We ran r²SCAN with spin–orbit coupling + Boltzmann transport with a constant mean free path on Hf₂Ga (I4/mcm) (r²SCAN geometry) (remark: the same calculation in r2SCAN missed its lab check) and found that its ordinary weak-field Hall coefficient at 295 K (negative if electron-like) (field along a) is 0.256 ×10⁻¹⁰ m³/C, its ordinary weak-field Hall coefficient at 295 K (negative if electron-like) (field along c) is 5.70 ×10⁻¹⁰ m³/C and its ordinary weak-field Hall coefficient at 295 K (negative if electron-like) (averaged over directions) is 2.07 ×10⁻¹⁰ m³/C.

When CaAu2Si2 (I4/mmm) (r2SCAN structure) is calculated with LAK + Boltzmann transport with a constant mean free path (remark: the same calculation in r2SCAN missed its lab check), the ordinary weak-field Hall coefficient at 295 K (negative if electron-like) (field along a) is -0.508 ×10⁻¹⁰ m³/C, the ordinary weak-field Hall coefficient at 295 K (negative if electron-like) (field along c) is -0.392 ×10⁻¹⁰ m³/C and the ordinary weak-field Hall coefficient at 295 K (negative if electron-like) (averaged over directions) is -0.469 ×10⁻¹⁰ m³/C.

We ran r²SCAN + Boltzmann transport with a constant relaxation time on BaNb₇O₉ (P4/mmm) (r²SCAN geometry) (remark: this method missed its lab check on Hall coefficients for a constant mean free path; so anisotropic that a polycrystal's value can lie far from the mean) and found that its ordinary weak-field Hall coefficient at 295 K (negative if electron-like) (field along a) is 1.15 ×10⁻¹⁰ m³/C, its ordinary weak-field Hall coefficient at 295 K (negative if electron-like) (field along c) is -2.45 ×10⁻¹⁰ m³/C and its ordinary weak-field Hall coefficient at 295 K (negative if electron-like) (averaged over directions) is -0.047 ×10⁻¹⁰ m³/C.

We ran LAK + Boltzmann transport with a constant relaxation time on Nb₂InC MAX phase (P6₃/mmc) (r²SCAN geometry) (remark: the same calculation in r2SCAN missed its lab check on Hall coefficients for a constant mean free path) and found that its ordinary weak-field Hall coefficient at 295 K (negative if electron-like) (field along a) is -3.96 ×10⁻¹⁰ m³/C, its ordinary weak-field Hall coefficient at 295 K (negative if electron-like) (field along c) is 0.123 ×10⁻¹⁰ m³/C and its ordinary weak-field Hall coefficient at 295 K (negative if electron-like) (averaged over directions) is -2.60 ×10⁻¹⁰ m³/C.

When orthorhombic TiNiSi (Pnma) (r2SCAN-relaxed structure, b < a < c) is calculated with HSE06 + Boltzmann transport with a constant relaxation time (remark: the same calculation in r2SCAN missed its lab check on Hall coefficients for a constant mean free path), the ordinary weak-field Hall coefficient at 295 K (negative if electron-like) (field along a) is -202 ×10⁻¹⁰ m³/C, the ordinary weak-field Hall coefficient at 295 K (negative if electron-like) (field along b) is 56.1 ×10⁻¹⁰ m³/C, the ordinary weak-field Hall coefficient at 295 K (negative if electron-like) (field along c) is -2.51 ×10⁻¹⁰ m³/C and the ordinary weak-field Hall coefficient at 295 K (negative if electron-like) (averaged over directions) is -49.4 ×10⁻¹⁰ m³/C.

When TiNiSi-type LaPtSn (Pnma) (r2SCAN-relaxed structure, b < a < c) is calculated with HSE06 + Boltzmann transport with a constant mean free path (remark: the same calculation in r2SCAN missed its lab check; the mean Hall coefficient's sign depends on the scattering that is assumed; so anisotropic that a polycrystal's value can lie far from the mean), the ordinary weak-field Hall coefficient at 295 K (negative if electron-like) (field along a) is 5.00 ×10⁻¹⁰ m³/C, the ordinary weak-field Hall coefficient at 295 K (negative if electron-like) (field along b) is -6.10 ×10⁻¹⁰ m³/C, the ordinary weak-field Hall coefficient at 295 K (negative if electron-like) (field along c) is 4.45 ×10⁻¹⁰ m³/C and the ordinary weak-field Hall coefficient at 295 K (negative if electron-like) (averaged over directions) is 1.11 ×10⁻¹⁰ m³/C.

When LaIr₃B₂ (P6/mmm) (r²SCAN geometry) is calculated with PBEsol + Boltzmann transport with a constant mean free path (remark: the same calculation in r2SCAN missed its lab check; so anisotropic that a polycrystal's value can lie far from the mean), the ordinary weak-field Hall coefficient at 295 K (negative if electron-like) (field along a) is 1.12 ×10⁻¹⁰ m³/C, the ordinary weak-field Hall coefficient at 295 K (negative if electron-like) (field along c) is 6.07 ×10⁻¹⁰ m³/C and the ordinary weak-field Hall coefficient at 295 K (negative if electron-like) (averaged over directions) is 2.77 ×10⁻¹⁰ m³/C.

When NaSnS₂ (R3̄m) (r²SCAN geometry) is calculated with LAK + Boltzmann transport with a constant relaxation time (remark: the same calculation in r2SCAN missed its lab check on Hall coefficients for a constant mean free path; the lattice has imaginary phonons at 295 K in one or more functionals; a component's sign depends on the scattering that is assumed; so anisotropic that a polycrystal's value can lie far from the mean), the ordinary weak-field Hall coefficient at 295 K (negative if electron-like) (field along a) is -3.80 ×10⁻¹⁰ m³/C, the ordinary weak-field Hall coefficient at 295 K (negative if electron-like) (field along c) is -6.58 ×10⁻¹⁰ m³/C and the ordinary weak-field Hall coefficient at 295 K (negative if electron-like) (averaged over directions) is -4.72 ×10⁻¹⁰ m³/C.